{"compound": "AuVO4", "space_group": "C2/c, No. 15", "method": "r2SCAN", "G [GPa]": 45, "E [GPa]": 114}
{"compound": "ScHfW6N2", "space_group": "P4mm, No. 99", "method": "r2SCAN", "remark": "the magnetic order is undecided", "largest local moment [μ_B]": 0.12, "magnetization [T]": 0.04, "absolute spin polarisation at the Fermi level [%]": 2, "min(E_non-FM) − EFM [meV per magnetic atom]": 0.0}